{"compound": "K2ZrSnS4", "space_group": "P2/c", "method": "r2SCAN+rVV10", "cell volume per atom [Å³ per atom]": 25}
{"compound": "La2TiVO6", "space_group": "R-3", "method": "r²SCAN", "total magnetic moment per atom [μB per atom]": 0.0}
{"compound": "elpasolite Cs2LiDyCl6", "method": "r2SCAN+rVV10", "volumetric mass density [g/cm^3]": 3.85, "decomposition energy ΔEd (compound minus competing phases) [meV atom⁻¹]": -27}
{"compound": "IrSBr", "space_group": "P-3", "method": "HSE", "calculated minimum vertical gap between the valence and conduction bands [eV]": 2.19}
{"compound": "indium phosphide", "measured": "formation enthalpy = -88.7 kJ/mol (298 K)", "method": "HSEsol", "enthalpy of formation [eV/atom]": -0.3}
{"compound": "CoMnS2", "space_group": "P-4m2", "method": "r²SCAN", "cell volume per atom [Å³ per atom]": 20}
{"compound": "HfHg2", "space_group": "I4/mmm", "method": "r²SCAN", "volumetric mass density [g/cm^3]": 15.29, "decomposition energy ΔEd (compound minus competing phases) [meV atom⁻¹]": 60, "energy of cohesion [eV/atom]": 2.45, "DOS at EF [per eV per atom]": 0.50}
{"compound": "La4N2Se3", "space_group": "C2/c", "method": "r²SCAN", "enthalpy of formation [eV/atom]": -2.1}